DFT results

[r2SCAN+rVV10] bare In0.5Ga0.5As(110), etch step *AsH + HCl(g) → Cl (on 1 In) + *AsH-H (HCl splitting its H-Cl bond; once the site has reacted with 1 HCl), 1.46 nm² cell (remark: the alloy is an ordered stand-in): length of the new As-H bond in the product = 1.52 Å
[rev-vdW-DF2//r2SCAN+rVV10] bare Nb(110) following fluorine adsorption, 26.1 × 10¹⁴ cm⁻² F added, reaction 1/2 F2(g) → F(surface), 0.92 nm² surface cell (remark: r2SCAN+rVV10 missed its lab check; a rebuilt layer, which a real surface needn't reach): mean reaction energy (from zero up to this coverage) = -4.18 eV, mean reaction energy (from 19.5 per nm² up to this coverage) = -3.71 eV
[harmonic transition-state theory on RPBE//rev-vdW-DF2] the reaction CH3CH2I* → CH2CH2I* + H* on Ir(111) precovered with 11.6 F per nm², 1.03 nm² cell: log10 of the forward rate constant in s⁻¹ (200 °C) = -3.7, log10 of the forward rate constant in s⁻¹ (300 °C) = -1.1, log10 of the forward rate constant in s⁻¹ (400 °C) = 0.8, log10 of the backward rate constant in s⁻¹ (300 °C, per site at unit coverages) = 5.5
[r2SCAN] amorphous In-Ga mixed oxide with a molar In-to-Ga ratio of 2:1, In atom (bonded to 5 O; to 6 O without the defect; 3.67 Å from the defect) at an O vacancy holding one H (charge -1; as H on metal; the missing O was bonded to 2 In and 2 Ga; nearest metals In at 1.9 Å, Ga at 2.1 Å, In at 2.2 Å, Ga at 2.3 Å and Ga at 3.4 Å) (remark: not checked against measurements; a learned potential made the glass; it may ionize in a larger cell; metals trap two of the electrons, and in HSE06 such forms are almost never as stable as charge +1; includes a lasting rearrangement of the glass; without the cell's charged background, about 0.2 eV higher per unit of positive charge; with the core hole its sign may differ): initial-state In 1s binding-energy shift (relative to its element's mean in the defect-free film) = 0.44 eV, initial-state In 1s binding-energy shift (relative to the same atom without the defect) = -0.11 eV
[r2SCAN+rVV10] Si dangling bond back-bonded to two Si and one O near the SiO2/Si(001) interface, 1.2 Å into the Si from interface 1, total charge 0, reaction: Si-H + NH3 → Si-NH2 + H2 (remark: one path at one site in one model; not checked against measurements): forward barrier = 0.81 eV, reverse barrier = 0.95 eV, reaction energy (final less initial state) = -0.14 eV
[TASK] Zn substituting for Hf near the a-HfO2/a-InGaZnO4 interface, within a-HfO2, 1.3 Å beyond interface 2, first shell of 6 O (remark: one site in one model; shallow levels aren't counted; includes a wider rearrangement of the stack): stable charge with the Fermi level at the VBM of amorphous InGaZnO4 = 2 e, stable charge with the Fermi level at the CBM of amorphous InGaZnO4 = -2 e
[ωB97M-V/SMD//B3LYP-D4] aqueous cleavage of the Sn-O bond of Sn(CH3)2(OH)-OSn(OH)2CH3 (a cluster model of a tin-oxo resist) by HF with H3O⁺, pathway with the new ligand coordinating to the metal first, 3 additional explicit waters, preformed etchant complex at 1 mol/L (remark: this method missed its lab check; includes the metal's uptake of water; the metal may hold too few waters; forms with a further bridge, which can be much lower, were left out): electronic energy of the reactant complex relative to the separated reactants = -145.9 kJ/mol, electronic energy of the first transition state relative to the separated reactants (Sn-F forms and H transfer) = -120.2 kJ/mol, electronic energy of the intermediate relative to the separated reactants (with the bond whole and a new group other than water on the metal) = -165.3 kJ/mol, electronic energy of the second transition state relative to the separated reactants (Sn-O forms and Sn-O breaks) = -121.6 kJ/mol, electronic energy of the product complex relative to the separated reactants = -141.2 kJ/mol
[ωB97M-V/SMD//B3LYP-D4] splitting of the Ti–N bond of Ti(OH)3-NHTi(OH)3 (a molecular model of the oxidised surface of titanium nitride) on reaction with H3PO4 in water, 1 M etchant, 3 more waters treated explicitly, bond from the metal to the incoming group forms first (remark: this method missed its lab check; includes the metal's uptake of water; the metal may hold too few waters; forms with a further bridge, which can be much lower, were left out): Gibbs energy of the reactant complex relative to the separated reactants (25 °C) = -47.2 kJ/mol, Gibbs energy of the first transition state relative to the separated reactants (Ti-O forms, 25 °C) = -35.4 kJ/mol, Gibbs energy of the intermediate relative to the separated reactants (with the bond whole and a new group other than water on the metal, 25 °C) = -82.3 kJ/mol, Gibbs energy of the product complex relative to the separated reactants (25 °C) = -122.0 kJ/mol
[PBEsol ΔSCF on HSE06 geometries] SiO2/GaN stack with interfaces on the polar GaN faces, Si atom (bonded to 3 O at 1.63 to 1.65 Å and 1 Si at 2.36 Å; 1.5 Å from the defect's centre; 4.3 Å into the amorphous SiO2 from the interface at the N face (000-1) of GaN) at an O vacancy (charge 0; 4.1 Å into the amorphous SiO2 from the interface at the N face (000-1) of GaN) in a stack (remark: atoms' shifts narrowly missed their lab check; one small model of the interface; the frozen core made Si's shifts 12% too large in test molecules): core-level Si 2p binding-energy shift (relative to the same atom without the defect) = -0.66 eV, initial-state part of the Si 2p shift (relative to the same atom without the defect) = -0.29 eV, final-state (screening) part of the Si 2p shift (relative to the same atom without the defect) = -0.37 eV
[r2SCAN] alpha-quartz GeO2 (P3121, #152), Si_Ge–Si_Ge pair, charge 0, C1 symmetry, local vibrational mode: the 8th highest of 16, in a phonon gap (remark: its lab check passed, but had no case like this): isotope shift of the harmonic wavenumber (³⁰Si in place of ²⁸Si at both of the defect's Si) = -8.0 cm-1, isotope shift of the harmonic wavenumber (¹⁸O in place of ¹⁶O at an O 1.63 Å from the defect's Si) = -8.5 cm-1
[harmonic transition-state theory on r2SCAN+rVV10//rev-vdW-DF2] reaction Al(acac)Cl2* → AlCl2* + acac* on Al/Cu-terminated η2-CuAl(001) (axes b < c < a), acac: acetylacetonate (remark: the same calculation in rev-vdW-DF2 missed its lab check on barriers; the saddle has no imaginary mode on a rigid slab; the barrier may be too low, as DFT didn't follow the whole path): log10 of the forward rate constant in s⁻¹ (200 °C) = -5.0, log10 of the forward rate constant in s⁻¹ (300 °C) = -1.8, log10 of the forward rate constant in s⁻¹ (400 °C) = 0.5, log10 of the backward rate constant in s⁻¹ (300 °C, per site at unit coverages) = 4.5, log10 of the reaction probability per collision from the gas (300 °C) = -0.2
[r2SCAN ΔSCF on r2SCAN+rVV10 geometries] pristine anatase TiO2(101), N atom (bonded to 2 C and Si, and to Ti of the surface) of intact adsorbed SiMe3(NMe2), surface concentration Γ = 0.86 nm⁻² (remark: its lab check passed, but had no case like this): core-level N 1s binding energy (from the vacuum level of the adsorbate-free surface, calibrated to one measured line) = 404.28 eV
[HSE06 on r2SCAN geometries] amorphous In-Ga mixed oxide with a molar In-to-Ga ratio of 1:2, O atom (bonded to 3 Ga; 2.48 Å from the defect) at interstitial H (charge +1; as a hydroxyl; nearest metals Ga at 2.3 Å, Ga at 2.4 Å, In at 2.8 Å, Ga at 3.0 Å and Ga at 3.0 Å) (remark: such values missed their lab check; a learned potential made the glass; the sign means little, as η is near 1): quadrupole coupling C_Q of ¹⁷O = 5.34 MHz
[r2SCAN] RhSi (Pnma), Br trapped at a vacancy of Rh, Br next to 6 Si and 1 Rh, including the vacancy's formation, Br taken from HBr with release of H2, removed Rh referred to the pure element (remark: not checked against measurements): solution energy (without zero-point energy) = 5.68 eV, solution energy (with zero-point energy) = 5.69 eV
[LAK on r2SCAN geometries] amorphous In-Zn oxide (In:Zn = 2:1), O atom (bonded to 2 In and 2 Zn; 3.78 Å from the defect) at an O vacancy (charge +2; the missing O was bonded to 3 In and 1 Zn; nearest metals Zn at 2.1 Å, In at 2.4 Å, In at 2.5 Å, In at 3.0 Å and Zn at 3.7 Å) (remark: such values missed their lab check; a learned potential made the glass; includes a lasting rearrangement of the glass): quadrupole coupling C_Q of ¹⁷O = -2.89 MHz
[r2SCAN+rVV10] Y2O3(111) (bixbyite phase, fluorinated, 3.1 μ-F/nm²) + 0.5 adsorbed HF/nm², 1.94 nm² surface cell: highest occupied level of the slab's upper half (relative to vacuum) = -5.83 eV, lowest unoccupied level of the slab's upper half (relative to vacuum) = -1.59 eV